{"formula": "OH-terminated amorphous SiO2 (4.1 OH nm⁻²)", "case": "reaction [C2F3O2]* + Ru(EtCp)2 → EtCp* + [C2F3O2]Ru(EtCp) (Ru(EtCp)2 = bis(ethylcyclopentadienyl)ruthenium) at a full inhibitor layer of CF3COOH (bound by CF3COOH + OH* → C2O2F3* + H2O; 3.4 per nm²), lateral cell area 1.45 nm², under 10 Pa of gas", "xc": "transition-state theory on HSE06-D3(BJ)//r2SCAN+rVV10", "remark": "not checked against measurements; crowded by its periodic images; from a constrained structure, not a true saddle; one patch of a glass that a learned potential made; the slab has a lower form; with estimated vibrations", "Arrhenius activation energy for reaction from the adsorbed state (250 °C) [eV]": 3.78, "log k (base 10, k in s⁻¹) for the surface reaction from the adsorbed state at 250 °C": -25.3}
{"formula": "OH-terminated amorphous Al2O3 (7.2 OH nm⁻²)", "case": "reaction [C6H6N]* + MoO2Br2 → Br* + [C6H6N]MoO2Br at a full inhibitor layer of aniline (bound by aniline + OH* → C6H6N* + H2O; 4.5 per nm²), lateral cell area 1.11 nm², under 10 Pa of gas", "xc": "transition-state theory on HSE06-D3(BJ)//r2SCAN+rVV10", "remark": "not checked against measurements; from a constrained structure, not a true saddle; one patch of a glass that a learned potential made; the slab has a lower form; the top may be a constrained point on the way into the layer; with estimated vibrations", "Arrhenius activation energy for reaction from the adsorbed state (400 °C) [eV]": 1.41, "log k (base 10, k in s⁻¹) for the surface reaction from the adsorbed state at 400 °C": 1.6, "decadic logarithm of the reaction probability per incident molecule at 400 °C": -13.9}
{"formula": "Cu (111), bare", "case": "reaction SiMe2(C2H4CF3)(NMe2) → C7H15F3NSi* + H* (by C-H scission; SiMe2(C2H4CF3)(NMe2) = (dimethylamino)dimethyl(3,3,3-trifluoropropyl)silane), lateral cell area 0.88 nm², under 10 Pa of gas", "xc": "transition-state theory on rev-vdW-DF2//r2SCAN+rVV10", "remark": "this method missed its lab check on sticking probabilities; crowded by its periodic images", "Arrhenius activation energy for reaction from the adsorbed state (250 °C) [eV]": 0.76, "log k (base 10, k in s⁻¹) for the surface reaction from the adsorbed state at 250 °C": 6.0, "log10(k_rev/s⁻¹) at 250 °C": 11.4, "decadic logarithm of the reaction probability per incident molecule at 250 °C": -6.4}
{"formula": "W (110), bare", "case": "reaction Ta(NtBu)(NMe2)3 → Ta(NtBu)(NMe2)2* + NMe2* (Ta(NtBu)(NMe2)3 = (tert-butylimido)tris(dimethylamido)tantalum) at a full inhibitor layer of (dimethylamino)trimethylsilane (bound by SiMe3(NMe2) → SiC5H14N* + ½ H2; 2.0 per nm²), less one molecule per cell,, lateral cell area 1.48 nm², under 10 Pa of gas", "xc": "transition-state theory on optB88-vdW//r2SCAN+rVV10", "remark": "not checked against measurements; with estimated vibrations", "Arrhenius activation energy for reaction from the adsorbed state (250 °C) [eV]": 0.61, "log k (base 10, k in s⁻¹) for the surface reaction from the adsorbed state at 250 °C": 7.2, "log10(k_rev/s⁻¹) at 250 °C": 7.0, "log10 of forward reaction events per site per second at 250 °C, disregarding the reverse reaction": 4.1}
{"formula": "bare TiN(100)", "case": "reaction RuO4 → RuO3* + O* at a full inhibitor layer of ethanethiol (bound by EtSH → C2H5S* + ½ H2; 5.0 per nm²), less one molecule per cell,, 1.78 nm² cell, gas at 10 Pa", "xc": "transition-state theory on rev-vdW-DF2//r2SCAN+rVV10", "remark": "not checked against measurements; its electronic state is in doubt; other bonds change too; the inhibitors move aside, over an unknown barrier; with estimated vibrations", "Arrhenius activation energy for reaction from the adsorbed state (250 °C) [eV]": 1.29, "log k (base 10, k in s⁻¹) for the surface reaction from the adsorbed state at 250 °C": 0.7, "log10(k_rev/s⁻¹) at 250 °C": 10.0, "log10 of forward reaction events per site per second at 250 °C, disregarding the reverse reaction": 0.7}
{"formula": "non-crystalline Si3N4 with 4.3 surface NH2 and 4.3 surface NH per square nanometer", "case": "reaction N-H* + Ru(EtCp)2 → N-Ru(EtCp)* + EtCpH (Ru(EtCp)2 = bis(ethylcyclopentadienyl)ruthenium) at a full inhibitor layer of dichlorodimethylsilane (bound by SiMe2Cl2 + H* → SiC2H6Cl* + HCl; 2.6 per nm²), less one molecule per cell,, lateral cell area 1.16 nm², under 10 Pa of gas", "xc": "transition-state theory on r2SCAN+rVV10", "remark": "not checked against measurements; its edge-sharing tetrahedra may be unusually reactive; one patch of a glass that a learned potential made; the slab has a lower form; with estimated vibrations", "Arrhenius activation energy for reaction from the adsorbed state (250 °C) [eV]": 2.68, "log10 A (s⁻¹), reaction from the adsorbed state, 250 °C": 12.9, "log k (base 10, k in s⁻¹) for the surface reaction from the adsorbed state at 250 °C": -12.9, "log10(k_rev/s⁻¹) at 250 °C": 4.5, "activation energy from the local Arrhenius slope for gaseous product desorption at 250 °C [eV]": 0.98, "log₁₀ of the Arrhenius prefactor for desorption of the gaseous reaction product, in s⁻¹, at 250 °C": 18.4}
{"formula": "OH-terminated amorphous HfO2 (6.7 OH nm⁻²)", "case": "reaction O-H* + HfCpCl3 → O-Hf(C5H5)Cl2* + HCl (HfCpCl3 = trichloro(cyclopentadienyl)hafnium) at a full inhibitor layer of (dimethylamino)trimethylsilane (bound by SiMe3(NMe2) + H* → SiC3H9* + C2H7N; 2.5 per nm²), less one molecule per cell,, lateral cell area 1.19 nm², under 10 Pa of gas", "xc": "transition-state theory on ωB97M-V//r2SCAN+rVV10", "remark": "not checked against measurements; one patch of a glass that a learned potential made; with estimated vibrations", "Arrhenius activation energy for reaction from the adsorbed state (250 °C) [eV]": 1.47, "log k (base 10, k in s⁻¹) for the surface reaction from the adsorbed state at 250 °C": -0.1, "log10(k_rev/s⁻¹) at 250 °C": 10.2, "decadic logarithm of the reaction probability per incident molecule at 250 °C": -5.0}
{"formula": "bare Ru(0001)", "case": "reaction Ru(EtCp)(dmpd) → C14H19Ru* + H* (by C-H scission; Ru(EtCp)(dmpd) = (2,4-dimethylpentadienyl)(ethylcyclopentadienyl)ruthenium) at a full inhibitor layer of bis(dimethylamino)dimethylsilane (bound by SiMe2(NMe2)2 → SiC6H17N2* + ½ H2; 1.9 per nm²), 1.57 nm² cell, gas at 10 Pa", "xc": "transition-state theory on optB88-vdW//r2SCAN+rVV10", "remark": "not checked against measurements; an unconfirmed saddle; the inhibitors move aside, over an unknown barrier; with estimated vibrations", "Arrhenius activation energy for reaction from the adsorbed state (250 °C) [eV]": 0.96, "log k (base 10, k in s⁻¹) for the surface reaction from the adsorbed state at 250 °C": 4.7, "log10(k_rev/s⁻¹) at 250 °C": 6.9, "decadic logarithm of the reaction probability per incident molecule at 250 °C": -6.1}